Calculated properties

Au₅Zn₄Ge (space group P4/mmm) by GGA-PBEsol → frequency of the lowest Γ-point optical mode (negative values denote imaginary frequencies) 30.43 1/cm
Sc₅Rh₄Cu (space group P4/mmm) by GGA-PBEsol → calculated VBM–CBM gap 0.00 eV
SmYCo (space group Immm), +0.5% isotropic strain within the (100) plane by GGA-PBEsol (remark: doubtful) → average volume per atom 24.6 Å³ per atom
Co₈P₈Te₅Se₃ (space group P1) by TPSSh → calculated VBM–CBM gap 0.98 eV
Nb₇Sn (space group I4/mmm) by r²SCAN (remark: without LO-TO splitting) → ω_max(Γ) 226 1/cm
MnAlSbS (space group R3m) by SCAN (remark: not the ground state; doubtful: it includes the strain energy of another functional's geometry) → E_form -0.57 eV/atom
RbCoF₃ (rubidium cobalt trifluoride) (space group P4/mmm) by revTPSS → net magnetic moment μ 0.00 μB/atom
CuSnO₂ (space group Imma) by r2SCAN+D3(BJ) (remark: not the ground state) → net magnetic moment μ 0.25 μB/atom